r2SCAN-L run on hexagonal VMo₃N₄ (#187), neutral vacant nitrogen site (Va_N) (next to 3 Mo and 3 V), 32-atom cell finished: density of states within about 0.4 eV of the Fermi energy = 0.434 states/eV per atom
DFT (r2SCAN) run on K3LaBr6 (R-3), Na substituting for K (site 1 of 2), 1 in 12 finished: substitution energy = 0.52 eV